Calculated properties

- HPbSeCl (C2/m): HSE06 calculated direct gap E$_{g}$,dir 2.531 eV
- ordered Sc$_{0.5}$Al$_{0.5}$N (R-3m), at 2.5 GPa: PBE0 calculated direct gap E$_{g}$,dir 4.622 eV
- arsenic triselenide (As$_{2}$Se$_{3}$) (P-3m1): optB86b-vdW calculated direct gap E$_{g}$,dir 0.409 eV [lab value: As2Se3 (phase not stated): smallest direct gap 2.2 eV (single crystal, optical absorption and photoconduction)]
- Sn$_{2}$PtS$_{4}$Se$_{2}$ (P3m1), on the lattice of Ti2PtS4Se2: HSEsol calculated direct gap E$_{g}$,dir 1.840 eV